Computed values

With HSEsol, we obtain for BaHfN2 (P4/nmm) a magnetic moment of 0.0 μB/atom.